When a surface Si atom (bonded to 3 Si, and to S of the adsorbate; 0.5 Å below the adsorbate-free surface's top heavy atom; one of 2 alike) beside adsorbed atomic S on bare Si(100) slab with p(2×2) dimer buckling (areal coverage of 0.85 per square nanometer) is calculated with r²SCAN+rVV10, the shortest Si–Si bond length is 2.31 Å, the maximum Si–Si bond length is 2.35 Å and the length of the Si-S bond to the adsorbed species is 2.19 Å.
We ran harmonic transition-state theory on RPBE//rev-vdW-DF2 on breakdown of CHCHCHC(C)C already adsorbed on Ni/Si-terminated NiSi(111) into CHCHCH* and CCC* and found that its log₁₀ of the forward rate constant kf (s⁻¹) at 200 °C is 3.8, its log₁₀ of the forward rate constant kf (s⁻¹) at 300 °C is 5.4, its log₁₀ of the forward rate constant kf (s⁻¹) at 400 °C is 6.6 and its log10 of the reverse rate constant in s⁻¹ at 300 °C, per site at unit coverages is -0.2.
When V3B2 (P4/mbm, #127) (r²SCAN geometry) is calculated with PBEsol + Boltzmann transport with a constant mean free path (remark: the same calculation in r2SCAN missed its lab check), the 1/(e·abs(mean RH)) at 295 K is 2.47 ×10²² cm⁻³ and the Hall mobility at 295 K normalized to a 1 nm mean free path is 1.91 cm²/Vs.
When dissociative electron attachment to gas-phase SeH(CF3) forming CF3⁻ and SeH is calculated with PBE0-D3(BJ)//ωB97X-D3(BJ) (remark: not checked against measurements), the thermodynamic energy threshold E_thr at 0 K is 1.14 eV.
We ran r²SCAN+rVV10 on rutile TiO2 ((110) film at +3% biaxial strain, space group Ima2, the ideal rutile cell's axes a ≤ b) (remark: not checked against measurements; undoped rutile TiO2 comes out much too soft) and found that its mean Ti polar displacement along the a axis is 0.000 Å, its average Ti polar off-centering along b is 0.000 Å and its polar displacement parallel to c averaged over titanium sites is 0.045 Å.
We ran CCSD(T)//ωB97X-D3(BJ) on dissociative electron capture by gaseous MoOF2 to give MoF2⁻ and atomic oxygen (remark: not checked against measurements; some of this molecule's thresholds have a large triples correction; a ground state's spin is unsure) and found that its thermodynamic energy threshold E_thr at 0 K is 5.44 eV.
When BuNH2 adsorbed on bare Cu2O(111) (not dissociated, surface concentration 0.81E14 cm-2) is calculated with r²SCAN+rVV10, the E_slab+ads − E_slab − E_ads,free is -2.07 eV.
We ran HSE06 on an O vacancy (charge +1; the missing O was bonded to 1 In, 2 Ga and 1 Zn; nearest metals Ga at 1.8 Å, Zn at 2.1 Å, In at 2.3 Å, Ga at 2.3 Å and Ga at 3.4 Å) in amorphous InGaZnO4 (remark: not checked against measurements; a learned potential made the glass; it may ionize in a larger cell) and found that its energy relative to the average of the two neighboring charge states (positive if this form is never stable) is 0.87 eV.
When monoclinic (P21/c) ZrO2 with Zn on 6.25% of the cation sites and compensating vacancies on 3.12% of the O sites (stress-free, one quasi-random Zr30Zn2O62 cell) is calculated with r²SCAN+rVV10, the effective number of nearest neighbors of Zn is 5.2, the d_mean(Zn), bond length is 2.076 Å, the effective number of nearest neighbors of Zr is 6.6, the d_mean(Zr), bond length is 2.135 Å, the effective number of nearest neighbors of O is 3.4 and the d_mean(O), bond length is 2.133 Å.
When 4% biaxially tensile-strained free-standing ML 2H-MoS2 containing one Mo_S defect is calculated with rev-vdW-DF2 (remark: not checked against measurements), the formation energy of the uncharged defect relative to body-centred cubic molybdenum and alpha-sulfur is 5.07 eV, the E_form of the neutral defect, Mo-rich is 3.80 eV and the E_form of the neutral defect, S-rich is 7.61 eV.
When the gas-phase dissociative electron attachment e⁻ + GeF2(NH2)2 → GeF(NH2)2⁻ + F is calculated with B2GP-PLYP-D3(BJ)//ωB97X-D3(BJ) (remark: not checked against measurements), the thermodynamic energy threshold E_thr at 0 K is 3.46 eV.
We ran HSE06 on the Al_Si–As_Si pair in alpha-quartz SiO2 (charge +1, spin 1/2, about C1 symmetry, nucleus: O with 2 Si at 1.60 to 1.63 Å, 2.62 Å from the atom with the most spin) (remark: HSE06, which gave the structure, may spread the hole too far) and found that its isotropic part of the ¹⁷O hyperfine tensor is -1.59 MHz, its electron–nuclear dipolar coupling constant T for ¹⁷O (A∥ = A_iso + 2T) is -4.14 MHz, its ¹⁷O quadrupolar coupling constant CQ is -5.13 MHz, its EFG asymmetry parameter η is 0.12, its spin density integrated over the atom's Voronoi cell is 0.021 electrons and its integrated p spin density inside the atomic PAW sphere is 0.020 electrons.
We ran B2GP-PLYP-D3(BJ)//ωB97X-D3(BJ) on dissociative electron capture by gaseous SiOClBr to give SiClBr⁻ and atomic oxygen (remark: not checked against measurements) and found that its thermodynamic energy threshold E_thr at 0 K is 4.16 eV.
When a free-standing (112) film of 8 cation layers cut from tetragonal (P42/nmc) HfO2 (indexed on a 3.6 × 3.6 × 5.2 Å cell, with 2 H2O taken up on each face per 36 Å² cell) is calculated with r²SCAN+rVV10 (remark: not checked against measurements; it may have no barrier to the lower form; only metastable), the E − E_ref (ref.: bulk monoclinic P21/c with isolated H2O at 0 K) is 239.5 meV per cation and the E_rel with respect to the lowest minimum located for this film is 131 meV per cation.
We ran r²SCAN+rVV10 on wurtzite AlN:Zn (6.25% of cation sites) with compensating N vacancies (2.08% of N sites) (σ = 0, single SQS configuration, Al45Zn3N47) and found that its mean Born effective charge of Al, ⊥ c is 2.53 e, its Z*33(Al), mean, with axis 3 along c is 2.67 e, its mean Born effective charge of Zn, ⊥ c is 1.63 e, its Z*33(Zn), mean, with axis 3 along c is 1.92 e, its mean Born effective charge of N, ⊥ c is -2.52 e and its Z*33(N), mean, with axis 3 along c is -2.68 e.
When an O atom (bonded to 2 In, 1 Ga and 1 Zn; 2.89 Å from the defect) at an O vacancy holding one H (charge -1; as H on metal; the missing O was bonded to 1 In and 2 Ga; nearest metals Ga at 1.8 Å, In at 2.1 Å, Ga at 2.7 Å, In at 3.2 Å and Zn at 3.3 Å) in amorphous mixed oxide of indium, gallium and zinc in the atomic proportions 2:1:1 is calculated with r²SCAN (remark: such values missed their lab check; a learned potential made the glass; it may ionize in a larger cell; metals trap two of the electrons, and in HSE06 such forms are almost never as stable as charge +1; includes a lasting rearrangement of the glass), the oxygen-17 quadrupolar coupling C_Q is -2.27 MHz and the EFG asymmetry parameter η is 0.18.